With RPBE ΔSCF on r2SCAN+rVV10 geometries, we obtain for a surface Ni atom (bonded to 6 Si, and to N of the adsorbate; 1.7 Å below the adsorbate-free surface's top heavy atom) beside adsorbed atomic N on NiSi(010) (clean surface, Pnma indexing, b = shortest axis) (coverage = 0.89/nm2) (remark: its lab check passed, but had no case like this; the thin slab distorts; the surface is metastable, as it has a lower form; its calibration, in a metal, may not carry over) a core-level Ni 2p3/2 binding energy (from the Fermi level, calibrated to one measured line) of 853.28 eV.
With r2SCAN ΔSCF on r2SCAN+rVV10 geometries, we obtain for a surface Ni atom (bonded to 6 Al and 4 Ni, and to C of the adsorbate; 0.1 Å below the adsorbate-free surface's top heavy atom; one of 2 alike) beside intact adsorbed CH2 on bare NiAl(110) (coverage 1.08 per nm²) (remark: its lab check passed, but had no case like this) a core-level Ni 2p3/2 binding energy (from the Fermi level, calibrated to one measured line) of 852.80 eV, a core-level Ni 2p3/2 binding-energy shift (relative to the substrate's own line) of -0.07 eV, an initial-state part of the Ni 2p3/2 shift (relative to the substrate's own line) of 0.05 eV and a final-state (screening) part of the Ni 2p3/2 shift (relative to the substrate's own line) of -0.12 eV.